Calculated properties

| Formula | System | Theory | Remark | Result |
|---|---|---|---|---|
| gas-phase oxidative addition Ir(C2H4)Cp + Cl2 → Ir(C2H4)CpCl2 | - | PW6B95-D3(BJ)//ωB97X-D3(BJ) | the same calculation in ωB97M-V missed its lab check on transition metals' reaction enthalpies | ΔH<sub>rxn</sub> at 298 K -353.5 kJ mol⁻¹ |
| Si(CH<sub>3</sub>)<sub>3</sub>(N(CH<sub>3</sub>)<sub>2</sub>)(g) + CH<sub>3</sub>SH(g) → Si(CH<sub>3</sub>)<sub>3</sub>(SCH<sub>3</sub>)(g) + HN(CH<sub>3</sub>)<sub>2</sub>(g) | - | PBE0-D3(BJ)//ωB97X-D3(BJ) | - | ΔH<sub>rxn</sub> at 298 K -12.9 kJ mol⁻¹ |
| gas-phase reaction WO<sub>2</sub>Cl<sub>2</sub> + CH<sub>3</sub>CH<sub>2</sub>OH → WO<sub>2</sub>(CH<sub>3</sub>CH<sub>2</sub>O)Cl + HCl | - | PW6B95-D3(BJ)//ωB97X-D3(BJ) | the same calculation in ωB97M-V missed its lab check on transition metals' reaction enthalpies | ΔH<sub>rxn</sub> at 298 K -3.6 kJ mol⁻¹ |
| gas-phase reaction YCl<sub>3</sub> + HI → YCl<sub>2</sub>I + HCl | - | PBE0-D3(BJ)//ωB97X-D3(BJ) | the same calculation in ωB97M-V missed its lab check on transition metals' reaction enthalpies | ΔH<sub>rxn</sub> at 298 K 5.4 kJ mol⁻¹ |
| the gas-phase abstraction Ga(C2H5)3 + CH3 → Ga(C2H4)(C2H5)2 + CH4 | - | PW6B95-D3(BJ)//ωB97X-D3(BJ) | - | ΔH<sub>rxn</sub> at 298 K -77.2 kJ mol⁻¹ |
| gas-phase reaction Hf(CH<sub>3</sub>O)<sub>4</sub> + PH<sub>3</sub> → Hf(CH<sub>3</sub>O)<sub>3</sub>(PH<sub>2</sub>) + CH<sub>3</sub>OH | - | ωB97M-V//ωB97X-D3(BJ) | this method missed its lab check on transition metals' reaction enthalpies | ΔH<sub>rxn</sub> at 298 K 111.1 kJ mol⁻¹; ΔG of reaction at 100 °C and 1 bar 100.0 kJ mol⁻¹; ΔG of reaction at 200 °C and 1 bar 95.9 kJ mol⁻¹; ΔG of reaction at 300 °C and 1 bar 91.6 kJ mol⁻¹; ΔG of reaction at 400 °C and 1 bar 87.0 kJ mol⁻¹ |
| gas-phase ligand exchange Ru(acac)2(CO)2 + Al(CH3)3 → Ru(acac)(CH3)(CO)2 + Al(acac)(CH3)2 | acac: acetylacetonate | r²SCAN-D4//ωB97X-D3(BJ) | not checked against measurements | ΔH<sub>rxn</sub> at 298 K -140.4 kJ mol⁻¹ |
| ligand-exchange pathway from SiH<sub>2</sub>I<sub>2</sub> + BBr<sub>3</sub> to SiHBrI<sub>2</sub> + BHBr<sub>2</sub> in the gas phase | - | CCSD(T)//ωB97X-D3(BJ) | not checked against measurements | ΔH<sub>rxn</sub> at 298 K -21.1 kJ mol⁻¹ |
| vapor-phase exchange reaction [Sb(N(CH<sub>3</sub>)<sub>2</sub>)3] + Al(CH<sub>3</sub>)<sub>3</sub> → [Sb(N(CH<sub>3</sub>)<sub>2</sub>)2(CH<sub>3</sub>)] + [Al(N(CH<sub>3</sub>)<sub>2</sub>)(CH<sub>3</sub>)<sub>2</sub>] | - | PBE0-D3(BJ)//ωB97X-D3(BJ) | not checked against measurements | ΔH<sub>rxn</sub> at 298 K -62.7 kJ mol⁻¹ |
| ligand-exchange pathway from MoH<sub>2</sub>Cl<sub>2</sub> + BH<sub>3</sub> to MoH<sub>3</sub>Cl + BH<sub>2</sub>Cl in the gas phase | - | ωB97M-V//ωB97X-D3(BJ) | not checked against measurements | ΔH<sub>rxn</sub> at 298 K 50.2 kJ mol⁻¹; ΔG of reaction at 100 °C and 1 bar 47.8 kJ mol⁻¹; ΔG of reaction at 200 °C and 1 bar 47.1 kJ mol⁻¹; ΔG of reaction at 300 °C and 1 bar 46.3 kJ mol⁻¹; ΔG of reaction at 400 °C and 1 bar 45.5 kJ mol⁻¹ |
| the gas-phase protolysis Nb(CH3)3Cl2 + HCOOH → Nb(HCOO)(CH3)2Cl2 + CH4 | - | PBE0-D3(BJ)//ωB97X-D3(BJ) | the same calculation in ωB97M-V missed its lab check on transition metals' reaction enthalpies | ΔH<sub>rxn</sub> at 298 K -129.5 kJ mol⁻¹ |
| gas-phase reaction Ta(CH<sub>3</sub>)<sub>3</sub>Cl<sub>2</sub> + PH<sub>3</sub> → Ta(CH<sub>3</sub>)<sub>2</sub>(PH<sub>2</sub>)Cl<sub>2</sub> + CH<sub>4</sub> | - | PBE0-D3(BJ)//ωB97X-D3(BJ) | the same calculation in ωB97M-V missed its lab check on transition metals' reaction enthalpies | ΔH<sub>rxn</sub> at 298 K -50.4 kJ mol⁻¹ |
| ligand-exchange pathway from GaH(C<sub>2</sub>H<sub>5</sub>)<sub>2</sub> + SiH<sub>4</sub> to GaH<sub>2</sub>(C<sub>2</sub>H<sub>5</sub>) + SiH<sub>3</sub>CH<sub>2</sub>CH<sub>3</sub> in the gas phase | - | r²SCAN-D4//ωB97X-D3(BJ) | not checked against measurements | ΔH<sub>rxn</sub> at 298 K -11.6 kJ mol⁻¹ |
| gas-phase abstraction Mo(PhMe)2 + CH3 → Mo(cyclo[C(CH2)CHCHCHCHCH])(PhMe) + CH4 | - | r²SCAN-D4//ωB97X-D3(BJ) | the same calculation in ωB97M-V missed its lab check on transition metals' reaction enthalpies | ΔH<sub>rxn</sub> at 298 K -70.8 kJ mol⁻¹ |
| the gas-phase protolysis Ir(acac)(CO)2 + HBr → IrBr(CO)2 + Hacac | Hacac: acetylacetone (enol), acac: acetylacetonate | PBE0-D3(BJ)//ωB97X-D3(BJ) | the same calculation in ωB97M-V missed its lab check on transition metals' reaction enthalpies | ΔH<sub>rxn</sub> at 298 K 60.8 kJ mol⁻¹ |
| gas-phase ligand exchange Rh(Me-amd)(CO)2 + GeH4 → RhH(CO)2 + GeH3N(C(CH3)(NCH3))(CH3) | Me-amd: N,N'-dimethylacetamidinate | r²SCAN-D4//ωB97X-D3(BJ) | not checked against measurements | ΔH<sub>rxn</sub> at 298 K 143.1 kJ mol⁻¹ |
| the gas-phase oxidative addition CuI + H2O → CuH(OH)I | - | PW6B95-D3(BJ)//ωB97X-D3(BJ) | the same calculation in ωB97M-V missed its lab check on transition metals' reaction enthalpies; a species has a lower, rearranged form; a species is a high-lying triplet, not what would really form | ΔH<sub>rxn</sub> at 298 K 235.7 kJ mol⁻¹ |